DFT results

Si(100)-(2×1)-H phase with all dimers doubly occupied as H–Si–Si–H, band of the torsion of CH3 bonded to C (mixed with the skeletal bend at N bonded to two C and Hf; 2 modes per cell) at the reacting site after the step Si-H* + Hf(NEt2)4 → Si-Hf(NEt2)3* + HNEt2, 1.2 nm² surface cell | r2SCAN+rVV10 (remark: not checked against measurements; the product may have lower forms; less sure, as it couples to atoms that were held) | IR band intensity per simulation cell (electric field along the surface normal) 0.1 km/mol
(0001) surface of β-Si3N4 bearing 6.0 NH2 and 6.0 NH per square nanometer, band of the Si-N stretch of NH2 bonded to Hf and Si (the higher in wavenumber of 2 such; one mode per cell) at the reacting site before the step N-HfCl2(NH2)* + NH3 → N-HfCl(NH2)2* + HCl (earlier: HfCl4 binds at N-H and loses Cl as HCl, then NH3 replaces the grafted group's Cl with NH2, releasing HCl), 1.5 nm² surface cell | GGA-PBEsol (remark: not checked against measurements; rough, from few k-points) | IR band intensity per simulation cell (sum over both field directions parallel to the surface) 46 km/mol
Ir(111), with a quarter layer of O in fcc hollows (2×2), band of the C-C stretch of CH bonded to two C and Ir (mixed with the bend of CH bonded to two C and Ir; the lower in wavenumber of 2 such; one mode per cell) at the reacting site after the step RuCp2 → Ru(C5H5)* + C5H5*, 1.0 nm² cell | rev-vdW-DF2 (remark: not checked against measurements; the product may have lower forms) | IR band intensity per simulation cell (electric field along the surface normal) 0.2 km/mol
Ru(0001) (clean), band of the antisymmetric C-H stretch of CH3 bonded to three Ru (2 modes per cell) at the reacting site after the step NMe2* → NMe* + CH3* (earlier: NMe2 is adsorbed alone), 1.0 nm² surface cell | rev-vdW-DF2 (remark: not checked against measurements; the product may have lower forms) | IR band intensity per simulation cell (electric field along the surface normal) 0.1 km/mol